Calculated properties

With r²SCAN+D4 with independent particles and HSE06's gap, we obtain for WO2Cl2 (tungstyl chloride) (space group Fmm2) a polarization-dependent absorption edge shift of 0.23 eV.
With r²SCAN with independent particles and HSE06's gap, we obtain for Na2GeS3 (space group Pnma) (gap: HSE06, wavelength: 589, thickness: 500) a polarization-dependent absorption edge shift of 0.94 eV, an absorption coefficient at 589 nm of 0.06 per μm, a photovoltaic efficiency limit for an absorber thickness of 500 nm of 13.3 % and a high-frequency dielectric constant ε∞ in the independent-particle approximation of 4.24.
With r²SCAN with independent particles and HSE06's gap, we obtain for Al3AsS3 (space group Pmm2) (gap: HSE06, wavelength: 589, thickness: 500) a polarization-dependent absorption edge shift of 0.91 eV, an absorption coefficient at 589 nm of 0.00 per μm, a photovoltaic efficiency limit for an absorber thickness of 500 nm of 1.5 %, a high-frequency dielectric constant ε∞ in the independent-particle approximation of 5.25 and an Abbe's number of 18.2.
Calculations on IrReAs2Te2 (space group P21) (gap: HSE06, wavelength: 589, thickness: 500) with r²SCAN+rVV10 with independent particles and HSE06's gap yield a polarization-dependent absorption edge shift of 0.20 eV, an absorption coefficient at 589 nm of 30.23 per μm, a photovoltaic efficiency limit for an absorber thickness of 500 nm of 23.5 % and a high-frequency dielectric constant ε∞ in the independent-particle approximation of 19.08.
Calculations on BaGe2S5 (space group Fd-3m) with r²SCAN+rVV10 with independent particles and HSE06's gap yield a polarization-dependent absorption edge shift of 0.00 eV and an absorption coefficient at 589 nm of 0.00 per μm.
Calculations on Ba3MoO6 (space group Fm-3m) (gap: HSE06, wavelength: 589, thickness: 500) with r²SCAN with independent particles and HSE06's gap yield a polarization-dependent absorption edge shift of 0.00 eV, an absorption coefficient at 589 nm of 0.00 per μm, a high-frequency dielectric constant ε∞ in the independent-particle approximation of 4.44 and an Abbe's number of 17.4.
Calculations on Hg2PdF4 (space group Immm) with r²SCAN with independent particles and HSE06's gap yield a polarization-dependent absorption edge shift of 0.26 eV.
With r²SCAN with independent particles and HSE06's gap, we obtain for Li4BaSn4Te7 (space group P-3m1) (gap: HSE06, wavelength: 589, thickness: 30) a polarization-dependent absorption edge shift of 0.03 eV, an absorption coefficient at 589 nm of 25.62 per μm, a photovoltaic efficiency limit for an absorber thickness of 30 nm of 14.9 % and a high-frequency dielectric constant ε∞ in the independent-particle approximation of 13.42.
With r²SCAN with independent particles and HSE06's gap, we obtain for Li2CuAlAs2 (space group P-4m2) (gap: HSE06, wavelength: 589, thickness: 500) a polarization-dependent absorption edge shift of 0.35 eV, an absorption coefficient at 589 nm of 7.23 per μm, a photovoltaic efficiency limit for an absorber thickness of 500 nm of 26.1 % and a high-frequency dielectric constant ε∞ in the independent-particle approximation of 9.96.